First-principles data

- O2Ta (P21/c, no. 14): vdW-DF2 (remark: doubtful: it includes the strain energy of another functional's geometry) enthalpy of formation -2.93 eV atom⁻¹